Computed values

At the r²SCAN with HSE06 band edges level, the Va_O defect in rhombohedral Mg3WO6 in R-3, No. 148 (frac. coords [0.02, 0.2, 0.4], Wyckoff symbol 18f) (remark: further charges may be stable) shows a trap level Et − Ev (+2/+1) of 3.79 eV, a trap depth Ec − Et (+2/+1) of 1.02 eV, a trap level Et − Ev (+1/0) of 4.16 eV and a trap depth Ec − Et (+1/0) of 0.65 eV.